Calculated properties

When H2O(ads) → OH(ads) + H(ads) on Al/Cu-terminated θ-CuAl2(101) is calculated with rev-vdW-DF2 (remark: this method missed its lab check), the reaction barrier measured from the adsorbed reactant is 0.42 eV and the E_a,app (from the gas-phase reactant) is -0.14 eV. When the reaction Zr(cyclo[CCHCHCHCH])(N(CH3)2)3* → Zr(N(CH3)2)3* + cyclo[CCHCHCHCH]* on Al-terminated D023-ZrAl3(110) is calculated with optB88-vdW//rev-vdW-DF2 (remark: the same calculation in rev-vdW-DF2 missed its lab check), the reaction barrier measured from the adsorbed reactant is 0.70 eV.